DFT results

Calculations on gaseous SeH(NHMe) with PBE0-D3(BJ) yield a coordination bond length Se-H, central atom to ligand of 1.484 Å, a coordination bond length Se-N, central atom to ligand of 1.837 Å, an IAO charge on the central Se of 0.15 e and a q(Se) of the central atom from Bader analysis of 0.45 e.
With PBE0-D3(BJ), we obtain for gaseous SeH(OEt) a coordination bond length Se-H, central atom to ligand of 1.477 Å, a coordination bond length Se-O, central atom to ligand of 1.791 Å, an IAO charge on the central Se of 0.27 e and a q(Se) of the central atom from Bader analysis of 0.58 e.
Calculations on gaseous SeHMe⁺ (doublet, cation of: hydrido(methyl)selenium) with ωB97X-D3(BJ) yield a central atom–ligand distance d(Se–H) of 1.476 Å, a distance between the selenium and carbon atoms of 1.917 Å and an angle subtended at Se by C and H of 96 deg.
Calculations on gaseous SeH2 with PBE0-D3(BJ) yield a coordination bond length Se-H, central atom to ligand of 1.464 Å, an IAO charge on the central Se of -0.17 e and a q(Se) of the central atom from Bader analysis of 0.18 e.
With ωB97X-D3(BJ), we obtain for gaseous SeH(SH) (name: hydrido(sulfanyl)selenium) a central atom–ligand distance d(Se–H) of 1.468 Å, a distance between the selenium and sulfur atoms of 2.183 Å and an angle subtended at Se by H and S of 97 deg.
Calculations on gaseous SeH(SiMe3) (name: hydrido(trimethylsilyl)selenium) with ωB97X-D3(BJ) yield a central atom–ligand distance d(Se–H) of 1.466 Å, a distance between the selenium and silicon atoms of 2.286 Å and an angle subtended at Se by H and Si of 94 deg.
With ωB97X-D3(BJ), we obtain for gaseous SeH (name: selenium monohydride) a distance between the selenium and hydrogen atoms of 1.467 Å.
With ωB97X-D3(BJ), we obtain for gaseous SeH(NHMe)⁺ (doublet, cation of: hydrido(methylamido)selenium) a central atom–ligand distance d(Se–H) of 1.471 Å, a distance between the selenium and nitrogen atoms of 1.762 Å and an angle subtended at Se by H and N of 95 deg.
Calculations on gaseous SeH(NH2) with PBE0-D3(BJ) yield a coordination bond length Se-H, central atom to ligand of 1.480 Å, a coordination bond length Se-N, central atom to ligand of 1.843 Å, an IAO charge on the central Se of 0.15 e and a q(Se) of the central atom from Bader analysis of 0.46 e.
With ωB97X-D3(BJ), we obtain for gaseous SeH(CF3)⁻ (doublet, anion of: hydrido(trifluoromethyl)selenium) a distance between the selenium and hydrogen atoms of 1.464 Å, a distance between the selenium and carbon atoms of 2.615 Å and an angle subtended at Se by C and H of 81 deg.